Computed values

Crystal & System & Functional & Remark & Minimum bond distance r_min(O–Hf) [Å] & Distance from O to its farthest bonded Hf neighbor [Å] & Interatomic distance of the O-Si bond (substrate to adsorbate) [Å] \\
\hline
hydroxyl-covered monoclinic HfO₂(1̄11) with OH densities of 2.3 nm⁻² (terminal) and 2.3 nm⁻² (bridging) & surface O atom (bonded to 3 Hf, and to Si of the adsorbate; 1.0 Å below the adsorbate-free surface's top heavy atom) beside intact adsorbed SiH3Cl, coverage = 0.76/nm2 & r2SCAN+rVV10 & partly dissociated, with a bond stretched by over 18%; at best metastable, as a reacted form is lower & 2.24 & 2.49 & 1.69 \\